Compound, Symmetry, Case, Method, Remark, Mean electron mass [electron masses]
La2AlGaO6, R-3, at 20 GPa, DFT (PBE), -, 1.12
HfTiO4, Pmmm, "+1.5% uniaxial strain along [010], other dimensions held", rSCAN, doubtful, 1.06
ordered In0.5Al0.5N, Cm, "+3.6% [010] uniaxial strain, lateral dimensions fixed", DFT (PBE), -, 0.14
Sc5AlN6, C2/m, -, DFT (PBE), doubtful: the gap is so narrow that the bands may be inverted, 0.22
SnGe3HfSiN8, Pm, "+1.5% [100] uniaxial strain, lateral dimensions fixed", DFT (PBE), -, 0.27
ordered In0.5Ga1.5O3, Cm, +2% (010) biaxial strain, DFT-LDA, -, 0.20
LaLuNb2O8, I-4, -, AM05, doubtful, 2.25
BiCl3, -, "atomically thin sheet, uniaxial strain εyy = -1.6%, y in-plane and ⊥ shortest lattice vector", DFT (PBE), -, 0.79